According to r2SCAN+rVV10, tetrakis(dimethylamido)titanium adsorbed on a full inhibitor layer of acetic acid (bound by AcOH → C2H3O2* + ½ H2; 7.6 per nm²) on clean Ru(0001) (1.57 nm² surface unit cell) has a shortest distance from the molecule's H to an inhibitor's H of 2.24 Å, a height of the precursor's Ti above the undisturbed layer's top heavy atom of 4.1 Å and a net Bader charge of the adsorbed molecule of 0.01 e.